DFT results

- Ca2IrZn3 in R-3m: DFT-r2SCAN Bader volume averaged over Ca sites 13.6 Å^3, Bader volume averaged over Ir sites 27.5 Å^3, Bader volume averaged over Zn sites 18.5 Å^3